{"formula": "ZrMoSe2Te2", "sg": "P3m1", "xc": "PBE", "average DOS within approximately ±0.4 eV of the Fermi level [states/eV per atom]": 0.446}
{"formula": "AlCu", "sg": "P4/mmm", "case": "neutral copper-on-aluminum antisite defect, 32-atom supercell", "xc": "PBEsol", "average DOS within approximately ±0.4 eV of the Fermi level [states/eV per atom]": 0.271}
{"formula": "CoSn2", "sg": "I4/mcm", "case": "neutral cobalt monovacancy, 24-atom supercell", "xc": "PBE", "average DOS within approximately ±0.4 eV of the Fermi level [states/eV per atom]": 0.609, "spin polarization near the Fermi level [%]": -3.64, "total spin moment per cell [μ_B]": 1.132, "maximum site-projected spin moment [μ_B]": 0.339}
{"formula": "Ag4AuCuSn6", "sg": "R-3", "xc": "LAK", "average DOS within approximately ±0.4 eV of the Fermi level [states/eV per atom]": 0.350}
{"formula": "Co2NiSi6", "sg": "P-3m1", "xc": "LDA", "average DOS within approximately ±0.4 eV of the Fermi level [states/eV per atom]": 0.251}
{"formula": "Fe2PCl", "case": "silicon incorporated on the phosphorus sublattice in a sheet, 11.1% Si substitution", "xc": "PBEsol", "average DOS within approximately ±0.4 eV of the Fermi level [states/eV per atom]": 0.736, "spin polarization near the Fermi level [%]": -12.10}
{"formula": "PbCaTa2O6", "sg": "I-42m", "case": "nitrogen incorporated on the oxygen sublattice (2-fold site), 16.7% N substitution", "xc": "PBEsol", "average DOS within approximately ±0.4 eV of the Fermi level [states/eV per atom]": 0.237}
{"formula": "HfCr3N4", "sg": "Pm-3m", "case": "niobium incorporated on the chromium sublattice, substitution level 1/12", "xc": "PBEsol", "remark": "not the ground state; doubtful", "average DOS within approximately ±0.4 eV of the Fermi level [states/eV per atom]": 0.404, "total spin moment per cell [μ_B]": 30.2}
{"formula": "PdTeSe", "sg": "P3m1", "case": "phosphorus incorporated on the selenium sublattice, 11.1% P substitution", "xc": "PBEsol", "average DOS within approximately ±0.4 eV of the Fermi level [states/eV per atom]": 0.432}
{"formula": "HfZrNbS6", "sg": "P3m1", "case": "neutral Zr-on-Nb antisite, 36-atom cell", "xc": "r²SCAN+D3(BJ)", "average DOS within approximately ±0.4 eV of the Fermi level [states/eV per atom]": 0.226}
{"formula": "Ti3W3Al2C4", "sg": "P-3m1", "case": "iron incorporated on the aluminum sublattice, 25% Fe substitution", "xc": "PW91", "average DOS within approximately ±0.4 eV of the Fermi level [states/eV per atom]": 0.422, "spin polarization near the Fermi level [%]": -2.68, "total spin moment per cell [μ_B]": 1.319, "maximum site-projected spin moment [μ_B]": 1.587}
{"formula": "1T-TiSe2", "sg": "P-3m1", "case": "arsenic incorporated on the selenium sublattice, substitution level 1/18", "xc": "LDA", "average DOS within approximately ±0.4 eV of the Fermi level [states/eV per atom]": 0.331}
{"formula": "CoFe", "sg": "P-3m1", "case": "Ni substituting for Co, under +1.5% of biaxial strain in the (0001) plane, 25% Ni", "xc": "rSCAN", "remark": "not the ground state", "average DOS within approximately ±0.4 eV of the Fermi level [states/eV per atom]": 0.888, "spin polarization near the Fermi level [%]": -69.38, "total spin moment per cell [μ_B]": 16.2, "maximum site-projected spin moment [μ_B]": 2.725}
{"formula": "CoNiSi4", "sg": "P4/mmm", "case": "platinum incorporated on the nickel sublattice, substitution level 1/4", "xc": "LDA", "average DOS within approximately ±0.4 eV of the Fermi level [states/eV per atom]": 0.201}
{"formula": "ζ′-Au5Sn", "case": "neutral tin-on-gold antisite defect (next to 9 Au and 3 Sn), 24-atom supercell", "xc": "PBE", "remark": "doubtful", "average DOS within approximately ±0.4 eV of the Fermi level [states/eV per atom]": 0.288}
{"formula": "NbMoS4", "sg": "R3m", "xc": "GFN1-xTB (tight binding)", "average DOS within approximately ±0.4 eV of the Fermi level [states/eV per atom]": 0.478}